When BaRh3B2 (P6/mmm) is calculated with HSE06, the DOS near EF (about ±0.4 eV) is 0.206 states/eV per atom. When a neutral Cu-on-Ti antisite in Ti3Cu4Ge2 (P31m) (27-atom cell) is calculated with PBEsol, the DOS near EF (about ±0.4 eV) is 0.562 states/eV per atom. We ran BEEF-vdW on platinum nickel phosphide (Pt₆Ni₅P) (Immm, #71) and found that its DOS near EF (about ±0.4 eV) is 1.257 states/eV per atom, its spin polarization P close to the Fermi level is -44.97 % and its maximum local spin moment is 0.702 μB. When the point defect P_B in molybdenum boride (MoB₃) (R3̄m, #166) (substituted fraction x = 1/24) is calculated with TM, the DOS near EF (about ±0.4 eV) is 0.225 states/eV per atom.